crystal & space group & case & theory & result \\
\hline
tetragonal Sr$_{2}$CuO$_{2}$I$_{2}$ & I4/mmm & at 300 K & r2SCAN+rVV10 & median speed (heat carriers along the worst direction) 1.4 km/s; median lifetime (heat carriers along the worst direction) 56 ps \\
orthorhombic CoMnO$_{4}$ & Pmc2$_{1}$ & at 300 K & r2SCAN+U+rVV10 & median speed (heat carriers along the best direction) 4.4 km/s; median lifetime (heat carriers along the best direction) 16 ps \\
hexagonal LaMg$_{2}$ZnP$_{3}$ & P6$_{3}$/mmc & at 600 K & DFT (r2SCAN) & median speed (heat carriers along the worst direction) 2.5 km/s; median lifetime (heat carriers along the worst direction) 37 ps \\
K2LiAlP2 & Ibam & at 300 K & DFT (r2SCAN) & median speed (heat carriers along the best direction) 2.5 km/s; median lifetime (heat carriers along the best direction) 6.8 ps \\
InSnSe & P-3m1 & at 600 K & r2SCAN+rVV10 & median speed (heat carriers along the worst direction) 1.1 km/s; median lifetime (heat carriers along the worst direction) 58 ps \\
monoclinic BaSb$_{2}$O$_{4}$ & C2/m & at 300 K & r2SCAN+rVV10 & median speed (heat carriers along the best direction) 1.9 km/s; median lifetime (heat carriers along the best direction) 5.8 ps \\
orthorhombic YPS & Pnma & at 600 K & DFT (r2SCAN) & median speed (heat carriers along the best direction) 2.2 km/s; median lifetime (heat carriers along the best direction) 3.2 ps \\
monoclinic MgPTe$_{3}$ & C2/m & at 300 K & r2SCAN+rVV10 & median speed (heat carriers along the worst direction) 1.2 km/s; median lifetime (heat carriers along the worst direction) 30 ps \\